First-principles data

| crystal | symmetry | case | theory | result |
|---|---|---|---|---|
| Sn2Cs2PSb | P3m1 | - | SOGGA11 | formation energy from the elements -0.12 eV atom⁻¹ |
| TiW2HfO8 | Cmmm | using the HfZr2TiO8 cell parameters | PBEsol+DMFT | largest local d moment surviving at long times in the paramagnet 0.099 μB; maximum instantaneous local moment of a d shell 1.164 μB; quasiparticle mass enhancement 1.027 |